Computed values

formula & space group & system & experiment & theory & remark & result \\
\hline
rhombohedral CuAl$_3$ & R-3m & (11-20) slab, film thickness 4.3 Å & - & PBE & - & specific surface energy 1.0 J/m2 \\
L12 Fe$_3$Ni & Pm-3m & - & - & PBE & - & total magnetic moment per atom 2.1 μB/atom \\
vacancy-ordered double perovskite Cs2SnBr6 & Fm-3m & (111) surface, 6.2 Å film & - & vdW-DF-cx & - & ionization potential (IP) 6.1 eV \\
tetragonal Sr$_2$HfTiO$_6$ & I4/m & - & - & MACE-MPA-0 (machine-learned potential) & without LO-TO splitting & highest optical phonon frequency at Γ 795 cm-1 \\
orthorhombic Rb$_4$PCl & Pmn2$_1$ & (100) slab, film thickness 10.7 Å & - & PBEsol & - & average nearest-neighbor distance 3.226 angstrom; height difference between the highest and lowest nuclei in the film 9.004 angstrom; shortest nearest-neighbor distance 3.160 angstrom \\
trigonal HfTi$_2$N$_3$ & P-3m1 & (10-10) slab, film thickness 7.9 Å & - & MACE-MPA-0 (machine-learned potential) & - & specific surface energy 2.5 J/m2 \\
anti-CdI2-type Ta$_2$C & - & (10-10) slab, film thickness 10.7 Å & - & PET-OMat-S (machine-learned potential) & - & specific surface energy 3.2 J/m2 \\
rhombohedral BiSbSe$_3$ & R3m & - & - & rev-vdW-DF2 & - & atomic volume 29 A^3/atom \\
columbite TiO$_2$ & - & O-site Cl ($\mathrm{Cl_{O}}$), 1-in-16 replacement & - & r2SCAN & - & net magnetic moment of the simulation cell (spin only) 1 μ_B; largest local spin magnetic moment μ$_{spin}$ 0.296 μ_B \\
monoclinic SnGe$_2$N$_4$ & P2$_1$/m & (010) slab, film thickness 6.4 Å & - & PBE0@PBE & - & theoretical lowest direct band-gap energy E$_{dir}$ 2.243 eV \\
Sn4GeCSi10 & Pm & - & - & PBEsol & - & theoretical E$_{gap}$ 0.0 eV \\
Sb2Te3 & Immm & neutral Sb vacancy (site 2 of 2), 30-atom cell, Te-rich & - & MACE-MPA-0 (machine-learned potential) & - & energy of formation -0.5 eV \\
monoclinic In$_4$Ga$_2$P$_3$SbAs$_2$ & Cm & - & - & PBEsol & - & atomic volume 26 A^3/atom \\
tetragonal ThZn$_4$ & I4/mmm & with -1.5% equibiaxial strain applied parallel to (001) & - & PBEsol & - & density of states N(E) averaged over approximately E$_F$ ± 0.4 eV 0.605 states/eV per atom \\
cubic ordered ZnTe$_{0.25}$S$_{0.75}$ & P-43m & - & - & PBEsol & - & atomic volume 21 A^3/atom \\
CrBr3 & R-3 & - & saturation moment per atom 0.75 μB (extrapolated to 0 K) & PBEsol & - & total magnetic moment per atom 0.8 μB/atom \\
monoclinic Cd$_2$Zn$_6$S$_6$TeSe & Pm & - & - & BLYP+D3 & - & m$_h$* (harmonic average over directions) 0.326 mₑ; ΔH$_{mix}$ relative to CdZn$_3$S$_3$Se (R3m) and CdZn$_3$S$_3$Te (R3m) 0.643 meV per atom \\
trigonal GeSSe & P3m1 & - & - & PBE+D3(BJ) & - & elastic stiffness constant C$_{44}$ 11.61 GPa; isotropic Poisson ratio (VRH) 0.253 \\
cubic ordered K$_{0.25}$Na$_{0.75}$ & Fm-3m & - & - & PW91 & - & theoretical E$_{gap}$ 0.0 eV \\
tetragonal HfZrGe$_2$O$_8$ & I-4 & neutral Ge monovacancy ($\mathrm{V_{Ge}}$) (site 1 of 2), 24-atom supercell, elemental reference states & - & PBE & doubtful: it includes the strain energy of another functional's geometry & energy of formation 10.1 eV \\
TiNbAl6 & C2/m & neutral Ti-on-Al antisite (next to 8 Al, 3 Nb and 1 Ti), 24-atom cell & - & r2SCAN & - & density of states N(E) averaged over approximately E$_F$ ± 0.4 eV 0.331 states/eV per atom \\
BiInAsSb & R3m & (11-20) surface, 6.2 Å film & - & PET-OMat-S (machine-learned potential) & - & specific surface energy 0.3 J/m2 \\
monoclinic ZnSiO$_3$ & C2/m & (100) slab, film thickness 5.9 Å & - & MACE-MPA-0 (machine-learned potential) & - & specific surface energy -0.4 J/m2 \\
monoclinic ordered Hf$_{0.25}$Ti$_{0.75}$Si & Pm & Hf-site Sc ($\mathrm{Sc_{Hf}}$), 1-in-4 replacement & - & PBEsol & - & density of states N(E) averaged over approximately E$_F$ ± 0.4 eV 0.398 states/eV per atom \\
tetragonal YBi$_2$O$_4$Br & P4/mmm & Br-site S ($\mathrm{S_{Br}}$), 1-in-4 replacement & - & PBEsol & doubtful: the moment doesn't fit the electron count, so bands are partly filled on this k-mesh & net magnetic moment of the simulation cell (spin only) 0.836 μ_B; largest local spin magnetic moment μ$_{spin}$ 0.379 μ_B \\
A15 Mo3Si & Pm-3n & neutral Mo-on-Si antisite, 32-atom cell, Si-rich & - & PBE & - & energy of formation 2.8 eV \\
rhombohedral CoNi & R-3m & (11-20) slab, film thickness 6.1 Å & - & LDA & doubtful: it includes the strain energy of another functional's geometry & specific surface energy 3.3 J/m2 \\
orthorhombic Fe$_2$CoNi & Cmcm & - & - & PBEsol & - & density of states N(E) averaged over approximately E$_F$ ± 0.2 eV 0.853 states/eV per atom; spin polarization near the Fermi level -64.67 %; largest local spin magnetic moment μ$_{spin}$ 2.679 μ_B \\
rhombohedral Cd$_5$SSe$_2$Te$_2$ & R3m & (11-20) slab, film thickness 6.7 Å & - & PBEsol & doubtful: it includes the strain energy of another functional's geometry & specific surface energy 0.3 J/m2 \\
tetragonal ordered Ta$_{0.75}$Nb$_{0.25}$C & P4/mmm & neutral C monovacancy ($\mathrm{V_{C}}$) (next to 6 Ta), 32-atom supercell, elemental reference states & - & PBE & - & energy of formation 0.7 eV \\
Zr2V2GeSi & P4mm & neutral Ge vacancy, 24-atom cell & - & PBEsol & - & density of states N(E) averaged over approximately E$_F$ ± 0.4 eV 0.722 states/eV per atom \\
InGaSe2 & Pm & sheet, 1 layer & - & PBE+D3(BJ) & - & ΔE$_f$ -0.4 eV atom⁻¹ \\